Simulation summary

Within HSE06-D3//r2SCAN+rVV10, tricarbonyl(2,3-dimethylbutadiene)ruthenium adsorbed on hydroxylated monoclinic ZrO2(-111), with 4.5 bridging OH per nm² (coverage 0.75 per nm², intact) (remark: not checked against measurements) is found to have an adsorption energy (negative if bound) of -1.12 eV. Mn segregant at the Ta-terminated Rh(111)/WC-type TaN(0001) coincidence interface (one solute atom per 1.00 nm², matched at 16:13 surface cells, rotated by 13.9°, TaN strained by 1.5% and 1.5%) was studied in r²SCAN (remark: this method missed its lab check; an idealized interface, with no sites tried inside the TaN; the host has moments that may be an artifact; the conductor would break within itself first), where its Rice-Wang change in the work of separation per solute atom (negative if embrittling) (solute on the Rh fracture surface) equals -0.27 eV and its change in the work of separation per area (solute on the Rh fracture surface) equals -0.04 J/m². the gas-phase dissociation Rh(MeCp)(CO)⁺ → Rh(CO) + MeCp⁺ was studied in ωB97M-V//ωB97X-D3(BJ) (remark: not checked against measurements; a ground state's spin is unsure), where its dissociation energy at 0 K equals 4.25 eV. Within r2SCAN+rVV10//rev-vdW-DF2, SiHI* → SiI* + H* on C49 TiSi₂(021) (Si-terminated, a < c < b setting) (remark: the same calculation in rev-vdW-DF2 missed its lab check) is found to have an activation barrier from the adsorbed reactant of 0.36 eV. the gas-phase reaction Hf(NMe2)3(NiPr2) → Hf(NMe2)3 + NiPr2 was studied in a collision-limit estimate on ωB97M(2)//PBE0-D3(BJ) (remark: not checked against measurements), where its log10 of an upper bound on the high-pressure rate constant in s⁻¹ (200 °C) equals -23.9, its log10 of an upper bound on the high-pressure rate constant in s⁻¹ (300 °C) equals -16.2 and its log10 of an upper bound on the high-pressure rate constant in s⁻¹ (400 °C) equals -10.7. The reaction N-SiH2I* + N → N-SiHI* + NH (hydrogen abstraction by a radical; following N-H* + SiH2I2 → N-SiH2I* + HI; the grafted Si is bonded to one NH of the surface) on β-Si₃N₄(0001) terminated with 6.0 NH₂ and 6.0 NH groups per nm² (1.50 nm² cell) was studied in r2SCAN+rVV10, where its highest occupied level of the slab (after the step, with any gaseous product gone, relative to vacuum) equals -4.86 eV, its lowest unoccupied level of the slab (after the step, with any gaseous product gone, relative to vacuum) equals -2.99 eV and its change in the cell's outward dipole (after the step, with any gaseous product gone, from the surface before the step) equals -0.05 e Å. Within r²SCAN, a substitutional Zn impurity at the Al site in YAl₃N₄ in Cm, No. 8 (an ordered alloy, on the 2a site with 4 N neighbours at a mean 1.96 Å) (remark: the spin is unsure; this charge state isn't settled) is found to have a local moment on the Zn atom (charge 0, in its PAW sphere) of 0.01 μB. Within ωB97M-V//PBE0-D3(BJ), the gas-phase reaction Sn(tBu)(NMe2)3 + NH3 → Sn(tBu)(NH2)(NMe2)2 + HNMe2 (remark: not checked against measurements; the barrier from the reactants' complex may be much higher) is found to have an activation enthalpy at 298 K (one step, from separated reactants) of 43.1 kJ/mol, a Gibbs energy of activation at 298 K and 1 bar (one step, from separated reactants) of 93 kJ/mol, a Gibbs energy of activation at 500 K and 1 bar (one step, from separated reactants) of 126 kJ/mol and a Gibbs energy of activation at 700 K and 1 bar (one step, from separated reactants) of 157 kJ/mol. HfCl₄ + CH₃OH → Hf(CH₃O)Cl₃ + HCl (gas-phase protonolysis) was studied in PBE0-D3(BJ)//ωB97X-D3(BJ) (remark: the same calculation in ωB97M-V missed its lab check on activation energies; the saddle lies below the separated products), where its activation enthalpy at 298 K (from separated reactants, singlet path) equals -4.2 kJ/mol. A complex of substitutional Ga and substitutional In in Si (in its lowest form at each charge) was studied in DD-r2SCAN, where its relaxation volume (charge 0) equals 15.3 Å³, its slope of the formation energy with tensile biaxial strain in the (001) plane (charge 0) equals -120 meV/%, its slope of the formation energy with tensile strain under uniaxial stress along [110] (charge 0, minimum over orientations) equals -104 meV/% and its slope of the formation energy with tensile strain under uniaxial stress along [110] (charge 0, maximum over orientations) equals -8 meV/%. A complex of a substitutional O impurity at the C site and a substitutional P impurity at the Si site in 4H-SiC (4H polytype, charge +1, on the Si site with 4 C at 1.88 to 1.89 Å and the C site with 4 Si at 1.88 to 1.90 Å, atom: P with 3 C at 1.84 to 1.85 Å, part of the defect) was studied in r2SCAN ΔSCF (remark: such values missed their lab check, which had only other elements), where its core-level P 2p binding-energy shift (relative to P on Si's site at charge +1) equals -2.20 eV, its initial-state part of the P 2p shift (relative to P on Si's site at charge +1) equals -2.05 eV and its final-state (screening) part of the P 2p shift (relative to P on Si's site at charge +1) equals -0.15 eV. Within ωB97X-D3(BJ), gaseous MnOF2⁻ (quintet, anion of: difluorooxomanganese) is found to have a Mn-O distance of 1.687 Å, a Mn-F distance (center to ligand) of 1.855 Å, a F-Mn-F angle of 101 degrees, a smallest F-Mn-O angle of 129 degrees and a largest F-Mn-O angle of 130 degrees.